We ran GGA-PBEsol on Co2C (Pnnm) and found that its density of electronic states g(E) within roughly 0.4 eV on either side of the Fermi level is 1.030 states/eV per atom.
We ran r²SCAN on Ti5O2 (C2/c) and found that its a-axis length is 12.99 Å, its b lattice parameter is 5.169 Å, its unit-cell parameter c is 5.594 Å, its density ρ is 4.974 g/cm3, its mean nearest-neighbour distance is 2.067 Å and its β angle of the conventional unit cell is 105.4 deg.
When MoBiO4 (010) (Pnc2) (thickness t = 5.4 Å) is calculated with LDA (remark: doubtful), the E_vac − E_F is 4.64 eV.
We ran r²SCAN on the point defect Nb_Al in CuAl2O4 (Fd-3m) (sublattice concentration 1/8) and found that its density of electronic states g(E) within roughly 0.4 eV on either side of the Fermi level is 0.253 states/eV per atom, its electron spin polarization in an energy window around E_F is -92.72 %, its total spin moment m_s of the cell is 2 μ_B and its largest local spin magnetic moment μ_spin is 0.465 μ_B.